Computed values

Q: What does r2SCAN give for a (001)-oriented Co2FeAl surface (P4/mmm, tetragonal) (top layer Co, then Fe and, on the other side, top layer Al, then Co)?
A: The mean surface energy is 2.63 J/m² and the mean tensile surface stress averaged over directions is 1.6 N/m.

Q: What does r2SCAN give for a (-111)-oriented Cu4NiSi2S7 surface (P1, triclinic) (top layer Cu, then S and SiS and, on the other side, top layer S, then Ni)?
A: The mean surface energy is 0.59 J/m² and the mean tensile surface stress averaged over directions is 0.2 N/m.

Task: estimate the r2SCAN result for the (0001) surface of C14 MgCo2 (P63/mmc) (ending in Co over Mg and, on the other side, ending in Mg over 3 Co).
Answer: mean surface energy 1.84 J/m² and mean tensile surface stress averaged over directions 1.7 N/m

Task: estimate the r2SCAN result for a (001)-oriented Mn3O(PO4)3 surface (P2_1/m, monoclinic) (top layer half a layer of O, then O, 2 O, Mn, P, P, Mn, 2 O, O, 2 O, O, P, MnO2, OP, 3 O, O, 2 Mn, O, 3 O, OP, MnO2, P, O, 2 O, O, 2 O, Mn, P, P, Mn, 2 O, O, 2 O and O and, on the other side, top layer half a layer of O, then O, P, MnO2, OP, 3 O, O, 2 Mn, O, 3 O, OP, MnO2, P, O, 2 O, O, 2 O, Mn, P, P, Mn, 2 O, O, 2 O, O, P, MnO2, OP, 3 O, O, 2 Mn, O, 3 O, OP, MnO2, P, O, 2 O and O).
Answer: mean surface energy 0.69 J/m² and mean tensile surface stress averaged over directions 1.2 N/m

Q: What does r2SCAN give for a (001)-oriented LaMoAsO surface (P4/nmm, tetragonal) (top layer As, then 2 Mo and, on the other side, top layer La, then 2 O)?
A: The mean surface energy is 1.36 J/m² and the mean tensile surface stress averaged over directions is 0.1 N/m.

Q: What does r2SCAN give for a (100)-oriented Mg4Ir7As6 surface (Im-3m, cubic) (top layer Mg4Ir2, then As and, on the other side, top layer As, then Ir5As4)?
A: The mean surface energy is 1.34 J/m² and the mean tensile surface stress averaged over directions is 3.0 N/m.

Q: What does r²SCAN+rVV10 give for a (110)-oriented ZnSnSbAs surface (Cc, monoclinic) (top layer half a layer of Sb, then Zn)?
A: The mean surface energy is 0.73 J/m² and the mean tensile surface stress averaged over directions is 1.7 N/m.

Task: estimate the r2SCAN result for a (110)-oriented Zr2Au2In surface (P4/mbm, tetragonal) (top layer 2 In, then Zr and, on the other side, top layer Zr, then Au).
Answer: mean surface energy 1.60 J/m² and mean tensile surface stress averaged over directions 1.8 N/m

Task: estimate the r²SCAN+rVV10 result for a (112)-oriented AgCu2SbTe4 surface (I-42m, tetragonal) (top layer 2 Te, then 2 Te and AgCu2Sb and, on the other side, top layer AgCu2Sb, then 2 Te).
Answer: mean surface energy 0.40 J/m² and mean tensile surface stress averaged over directions 0.3 N/m

Task: estimate the r2SCAN result for a (001)-oriented Ta5Nb4Fe surface (P4/mmm, tetragonal) (top layer Ta, then Nb, Ta, Nb and Ta and, on the other side, top layer Nb, then Ta, Nb and Ta).
Answer: mean surface energy 2.62 J/m² and mean tensile surface stress averaged over directions 1.6 N/m

Q: What does r2SCAN give for a (001)-oriented V4WMo3 surface (Pmmm, orthorhombic) (top layer VMo, then VMo and VW and, on the other side, top layer VMo, then VW)?
A: The mean surface energy is 2.88 J/m² and the mean tensile surface stress averaged over directions is 4.0 N/m.

Task: estimate the r2SCAN result for a (100)-oriented double perovskite NaBa2ReO6 surface (top layer NaReO4, then O and, on the other side, top layer O, then 2 Ba).
Answer: mean surface energy 0.96 J/m², filled surface states above valence top 1.23 eV and mean tensile surface stress averaged over directions 0.2 N/m

Task: estimate the r2SCAN result for a (001)-oriented CoCu3Al4 surface (P4/mmm, tetragonal) (top layer Cu, then Al, Cu, Al and Co and, on the other side, top layer Al, then Cu, Al and Co).
Answer: mean surface energy 1.59 J/m² and mean tensile surface stress averaged over directions 2.2 N/m

Task: estimate the r2SCAN result for a (001)-oriented HfNbCoSi2 surface (C2/m, monoclinic) (top layer Hf, then Co and, on the other side, top layer Si, then Nb).
Answer: mean surface energy 2.28 J/m² and mean tensile surface stress averaged over directions 2.7 N/m

Q: What does r²SCAN+U give for the (201) surface of Mg7NiO8 (P4/mmm) (ending in Mg2O2 over Mg2O2 and MgNiO2 and, on the other side, ending in Mg2O2 over MgNiO2)?
A: The mean surface energy is 1.48 J/m², the filled surface states above valence top is 0.52 eV, the empty surface states below conduction bottom is 0.48 eV and the mean tensile surface stress averaged over directions is 2.2 N/m.

Task: estimate the r2SCAN result for the (110) surface of Fe5Pt (Cmmm) (ending in Fe over Fe and Fe and, on the other side, ending in Fe over Fe and Pt).
Answer: mean surface energy 2.45 J/m² and mean tensile surface stress averaged over directions 0.3 N/m

Q: What does r2SCAN give for the (11-20) surface of BaSn3O4 (P-62c) (ending in Sn over Sn and 2 O and, on the other side, ending in BaO over Sn)?
A: The mean surface energy is 0.45 J/m², the empty surface states below conduction bottom is 0.49 eV and the mean tensile surface stress averaged over directions is -0.1 N/m.

Task: estimate the r2SCAN result for a (001)-oriented Y4ScRh5 surface (P4/mmm, tetragonal) (top layer Y, then Rh, Y, Rh, Y, Rh and Y and, on the other side, top layer Rh, then Sc).
Answer: mean surface energy 2.00 J/m² and mean tensile surface stress averaged over directions -0.9 N/m

Task: estimate the r2SCAN result for a (111)-oriented EuPt4In surface (F-43m, cubic) (top layer 3 Pt, then In and, on the other side, top layer Eu, then Pt).
Answer: mean surface energy 1.36 J/m² and mean tensile surface stress averaged over directions 1.5 N/m

Task: estimate the r2SCAN result for the (001) surface of SiO2 (C2/m) (ending in half a plane of O over 2 Si).
Answer: mean surface energy 1.43 J/m², filled surface states above valence top 1.48 eV, empty surface states below conduction bottom 0.14 eV and mean tensile surface stress averaged over directions -0.1 N/m
Measurements on SiO2 (phase not stated) find a mean surface energy of 0.287 J/m² (surface free energy in vacuo).

Task: estimate the r2SCAN result for the (221) surface of cubic SrRuO3 (Pm-3m) (ending in SrO over RuO2 and, on the other side, ending in RuO2 over SrO).
Answer: mean surface energy 1.51 J/m² and mean tensile surface stress averaged over directions -0.8 N/m

Task: estimate the r²SCAN+rVV10 result for a (001)-oriented Ag2ZnSnTe2S2 surface (Fmm2, orthorhombic) (top layer 2 Ag, then 2 S and, on the other side, top layer 2 Te, then Sn).
Answer: mean surface energy 0.51 J/m² and mean tensile surface stress averaged over directions 0.5 N/m

Task: estimate the r2SCAN result for a (110)-oriented Mn5SiB2 surface (I4/mcm, tetragonal) (top layer 2 Mn, then Mn2Si2 and, on the other side, top layer B, then Mn4B2).
Answer: mean surface energy 2.59 J/m² and mean tensile surface stress averaged over directions 0.7 N/m

Q: What does r2SCAN give for the (210) surface of Ti4C3N (Pm-3m) (ending in Ti2CN over Ti2C2 and, on the other side, ending in Ti2C2 over Ti2CN)?
A: The mean surface energy is 2.64 J/m² and the mean tensile surface stress averaged over directions is 0.7 N/m.

Task: estimate the r2SCAN result for a (101)-oriented HfTiCu2Sn4 surface (P4mm, tetragonal) (top layer Sn, then CuSn).
Answer: mean surface energy 1.14 J/m² and mean tensile surface stress averaged over directions 2.4 N/m

Task: estimate the r2SCAN result for the (10-10) surface of WC-type NbN (P-6m2) (ending in Nb over N and, on the other side, ending in N over Nb).
Answer: mean surface energy 2.88 J/m² and mean tensile surface stress averaged over directions 5.8 N/m

Q: What does r2SCAN give for a (0001)-oriented SmCuSn surface (P6_3mc, hexagonal) (top layer half a layer of Sm, then Cu and, on the other side, top layer half a layer of Sm, then Sn)?
A: The mean surface energy is 1.41 J/m² and the mean tensile surface stress averaged over directions is 0.8 N/m.

Q: What does r2SCAN give for a (11-21)-oriented LiSmGe surface (P-62m, hexagonal) (top layer 2 Ge, then 2 Sm and, on the other side, top layer Li, then Ge)?
A: The mean surface energy is 1.09 J/m² and the mean tensile surface stress averaged over directions is 0.2 N/m.

Task: estimate the r2SCAN result for a (001)-oriented FeSb2O6 surface (P4_2/mnm, tetragonal) (top layer FeO2, then SbO2 and, on the other side, top layer SbO2, then SbO2).
Answer: mean surface energy 1.01 J/m² and mean tensile surface stress averaged over directions 1.1 N/m

Q: What does r2SCAN give for a (110)-oriented ZnBe3O4 surface (I-42m, tetragonal) (top layer O, then 2 Be and, on the other side, top layer ZnBeO2, then O)?
A: The mean surface energy is 1.35 J/m², the filled surface states above valence top is 0.17 eV, the empty surface states below conduction bottom is 1.05 eV and the mean tensile surface stress averaged over directions is 0.1 N/m.

Q: What does r²SCAN+U give for the (001) surface of Ti3NbO8 (P2/m) (ending in O over Ti)?
A: The mean surface energy is 1.02 J/m² and the mean tensile surface stress averaged over directions is 0.7 N/m.

Task: estimate the r2SCAN result for a (100)-oriented Ti2Mo2C3 surface (C2/m, monoclinic) (top layer TiMo, then 2 C and, on the other side, top layer C, then TiMo).
Answer: mean surface energy 3.39 J/m² and mean tensile surface stress averaged over directions -0.5 N/m